First-principles data

Rh3Mg2Si in R-3m / r2SCAN / magnetization M: 0.0 μB per atom
Mg4P6N12Te in I-43m / r2SCAN / Debye sound velocity: 5.35 km s⁻¹ / maximum speed of sound in any direction: 9.28 km s⁻¹ / min. single-crystal sound speed (all directions): 4.11 km s⁻¹ / polycrystalline acoustic impedance: 28.8 MRayl / minimum lattice thermal conductivity at 300 K (Cahill model): 1.37 W m⁻¹ K⁻¹